First-principles data

compound, theory, remark, result
trigonal CaMg2N2(0001) deposited on hexagonal CuI(10-10), r2SCAN+rVV10, -, work of interfacial separation 0.798 J/m²; shortest nearest-neighbor distance across the interface 1.81 Å; interfacial dipole -1.31 eV
P4/nmm SmSF(001) on P63/mmc MoSe2(0001), r2SCAN+rVV10, -, work of interfacial separation 0.304 J/m²; shortest nearest-neighbor distance across the interface 3.57 Å; interfacial dipole 0.0324 eV
CuPd(110) on TiO2(101) (rutile structure), r2SCAN+rVV10, this method failed a lab check: a work of adhesion's change between two substrates, work of separation (WoS) 1.23 J/m²; work of adhesion (capped at twice the metal surface energy) 1.23 J/m²; contact angle (CA) 112 degrees
tetragonal CuAl2(110) deposited on trigonal BaMg2Sb2(0001), r2SCAN+rVV10, this method failed a lab check: work of separation, work of interfacial separation 1.46 J/m²